First-principles data

With PET-OMAD-S (machine-learned potential), we obtain for Pd4Ag4AlGa in Cmmm a bulk modulus B of 138 GPa.

With PET-OMAD-S (machine-learned potential), we obtain for Li4SrSb2 in #166 a bulk modulus B of 30 GPa.

With PET-OMAD-S (machine-learned potential), we obtain for AgAlSiSe4 in #82 a bulk modulus B of 37 GPa.

Calculations on ZrOsIrAl in #216 with PET-OMAD-S+D3(BJ) (machine-learned potential) yield a bulk modulus B of 235 GPa.

Calculations on ZrNb2WS8 in #156 with rVV10 yield a bulk modulus B of 51 GPa.

With DFT (PBEsol), we obtain for Cu6SeS3 in R3 a bulk modulus B of 91 GPa.

Calculations on Y2SbTe in #166 with DFT (PBEsol) yield a bulk modulus B of 66 GPa.

Calculations on ordered Ga0.4Al0.6P0.8As0.2 in #44 with GFN1-xTB (tight binding) yield a bulk modulus B of 68 GPa.

With PET-OMAD-S (machine-learned potential), we obtain for In3BP2Sb2 in #8 a bulk modulus B of 58 GPa.

With DFT-LDA, we obtain for H2As2ZrO6 in P-3 a bulk modulus B of 35 GPa.

With PET-MAD-S 1.6 (machine-learned potential), we obtain for Ba2N2Br in #15 a bulk modulus B of 37 GPa.

Calculations on PbScO2F in #11 with r2SCAN meta-GGA yield a bulk modulus B of 49 GPa.

With PET-MAD-S 1.6 (machine-learned potential), we obtain for Hg3Zn2S5 in Imm2 a bulk modulus B of 62 GPa.

With PET-MAD-S 1.6 (machine-learned potential), we obtain for Hg2SnGeAs4 in I-42m a bulk modulus B of 60 GPa.

Calculations on K2InBr5 in #5 with DFT (PBEsol) yield a bulk modulus B of 8 GPa.

With DFT (PBEsol), we obtain for Sr2SnPbO6 in #8 a bulk modulus B of 101 GPa.